r2SCAN+D4 run on Bi8Se9 (R-3m) finished: elongation of the crystal's equilibrium form = 1, particle flatness (Wulff model) = 3.43, Wulff area fraction of the main facet family = 63 %, ⟨γ⟩_Wulff = 0.26 J/m², formation energy of a 5 nm nanoparticle = -0.302 eV/atom, equilibrium morphology sphericity = 0.71
DFT (r2SCAN) run on zinc-blende ZnO finished: elongation of the crystal's equilibrium form = 1, particle flatness (Wulff model) = 1, ⟨γ⟩_Wulff = 1.144 J/m², formation energy of a 5 nm nanoparticle = -1.512 eV/atom, equilibrium morphology sphericity = 0.90
DFT (r2SCAN) run on AlB2-type zirconium boride (P6/mmm) finished: elongation of the crystal's equilibrium form = 1, particle flatness (Wulff model) = 1, ⟨γ⟩_Wulff = 3.08 J/m², formation energy of a 5 nm nanoparticle = -0.811 eV/atom, equilibrium morphology sphericity = 0.94, A({0001})/A_total from the Wulff construction = 0.0 %
r2SCAN+rVV10 run on chalcopyrite ZnGeSb2 (I-42d) finished: elongation of the crystal's equilibrium form = 1, particle flatness (Wulff model) = 1.03, Wulff area fraction of the main facet family = 21 %, ⟨γ⟩_Wulff = 0.72 J/m², formation energy of a 5 nm nanoparticle = 0.127 eV/atom, equilibrium morphology sphericity = 0.98
DFT (r2SCAN) run on Zr3Ga5 (Cmcm) finished: elongation of the crystal's equilibrium form = 1, particle flatness (Wulff model) = 1.119, ⟨γ⟩_Wulff = 1.49 J/m², formation energy of a 5 nm nanoparticle = -0.463 eV/atom, equilibrium morphology sphericity = 0.94
r2SCAN+rVV10 run on indium titanate (Pnma) finished: elongation of the crystal's equilibrium form = 1.03, particle flatness (Wulff model) = 1.15, Wulff area fraction of the main facet family = 46 %, ⟨γ⟩_Wulff = 1.247 J/m², formation energy of a 5 nm nanoparticle = -2.338 eV/atom, equilibrium morphology sphericity = 0.87
DFT (r2SCAN) run on SrPt3Ag2 (P6/mmm) finished: elongation of the crystal's equilibrium form = 1.05, particle flatness (Wulff model) = 1, Wulff area fraction of the main facet family = 31 %, ⟨γ⟩_Wulff = 1.25 J/m², formation energy of a 5 nm nanoparticle = -0.280 eV/atom, equilibrium morphology sphericity = 0.97
r2SCAN+rVV10 run on CsNa5Bi2 (P3m1) finished: elongation of the crystal's equilibrium form = 1, particle flatness (Wulff model) = 1.81, Wulff area fraction of the main facet family = 50 %, ⟨γ⟩_Wulff = 0.23 J/m², formation energy of a 5 nm nanoparticle = -0.393 eV/atom